First-principles data

r2SCAN run on ScRh₄(110) slab [I4/m], slab thickness = 8.6 Å finished: mean nearest-neighbor separation = 2.608 Å, geometric slab thickness excluding atomic radii = 7.387 Å, min. internuclear distance = 2.596 Å
PBEsol run on Ir₃Ni, (100) film, ca. 8 Å thick, outermost iridium exchanged for beryllium finished: mean nearest-neighbor separation = 2.241 Å, thickness d from the bottommost to the topmost atom = 5.064 Å, distance from a substituted site to the nearest host atom in the film = 2.169 Å
HSE06+D3 run on Zr₄S₇Se [Cm], sheet, 2L finished: mean nearest-neighbor separation = 2.564 Å, thickness d from the bottommost to the topmost atom = 9.181 Å, mean interlayer d-spacing = 6.112 Å
PBEsol run on W₃Ag₂(110) slab [C2/m], slab thickness = 8.4 Å finished: mean nearest-neighbor separation = 2.646 Å, geometric slab thickness excluding atomic radii = 7.493 Å, min. internuclear distance = 2.646 Å
r2SCAN run on CaIr2B2 [Fddd], (010) surface, 6.9 Å film finished: mean nearest-neighbor separation = 2.203 Å, geometric slab thickness excluding atomic radii = 5.488 Å, min. internuclear distance = 1.967 Å
HSE06 run on Na₂TiTeO₆(112̄0) slab [R3̄], slab thickness = 10.8 Å finished: mean nearest-neighbor separation = 1.941 Å, geometric slab thickness excluding atomic radii = 10.54 Å, min. internuclear distance = 1.670 Å
PBEsol run on TiGe₂, (0001) film, ca. 11 Å thick, outermost titanium exchanged for tantalum finished: mean nearest-neighbor separation = 2.608 Å, thickness d from the bottommost to the topmost atom = 9.295 Å, distance from a substituted site to the nearest host atom in the film = 2.569 Å
r2SCAN run on Zr₃N(101̄0) slab [R3̄c], slab thickness = 8.1 Å finished: mean nearest-neighbor separation = 2.163 Å, geometric slab thickness excluding atomic radii = 6.624 Å, min. internuclear distance = 2.020 Å